Computed values

DFT (r2SCAN) run on CsHg₂F₅ (Immm, no. 71) finished: calculated minimum vertical gap between the valence and conduction bands = 2.41 eV, calculated band gap in the presence of spin-orbit coupling = 1.85 eV
hybrid DFT (HSE06) run on FeTi₃S₆ (R3̄, no. 148) finished: calculated minimum vertical gap between the valence and conduction bands = 0.35 eV
hybrid DFT (HSE06) run on K3CaMn2Br9 (P-3m1) finished: calculated minimum vertical gap between the valence and conduction bands = 4.91 eV
hybrid DFT (HSE06) run on Ca₃MgSn₂ (Ibam, no. 72) finished: calculated minimum vertical gap between the valence and conduction bands = 0.60 eV, calculated band gap in the presence of spin-orbit coupling = 0.44 eV, calculated direct band gap with SOC = 0.54 eV
hybrid DFT (HSE06) run on Rb₃Sr₂UO₆ (C2/m, no. 12) finished: calculated minimum vertical gap between the valence and conduction bands = 3.66 eV
GW (G0W0 from r2SCAN) run on Mn₃WO₆ (R3̄, no. 148) finished: calculated minimum vertical gap between the valence and conduction bands = 2.66 eV, calculated band gap in the presence of spin-orbit coupling = 2.40 eV, absolute energy difference between the majority- and minority-spin VBMs = 0.13 eV, absolute energy difference between the majority- and minority-spin CBMs = 0.04 eV, Z_VBM = 0.71, Z(CBM) = 0.73
DFT (r2SCAN) run on Li3ScSe3 (R-3) finished: calculated minimum vertical gap between the valence and conduction bands = 2.52 eV
DFT (r2SCAN) run on BaBi₆O₄(AsO₄)₄ (P1̄, no. 2) finished: calculated minimum vertical gap between the valence and conduction bands = 3.90 eV, calculated band gap in the presence of spin-orbit coupling = 3.38 eV
hybrid DFT (HSE06) run on CaYCuS₃ (Pnma, no. 62) finished: calculated minimum vertical gap between the valence and conduction bands = 1.94 eV, calculated band gap in the presence of spin-orbit coupling = 1.93 eV
hybrid DFT (HSE06) run on C₄H₄MnN₈O₂ (P2₁/c, no. 14) finished: calculated minimum vertical gap between the valence and conduction bands = 2.13 eV
hybrid DFT (HSE06) run on C₂H₂N₆ (P2₁/c, no. 14) finished: calculated minimum vertical gap between the valence and conduction bands = 4.57 eV, calculated band gap in the presence of spin-orbit coupling = 4.46 eV
hybrid DFT (HSE06) run on RaRe₂O₈ (P3̄m1, no. 164) finished: calculated minimum vertical gap between the valence and conduction bands = 5.54 eV, calculated band gap in the presence of spin-orbit coupling = 5.49 eV, calculated direct band gap with SOC = 5.51 eV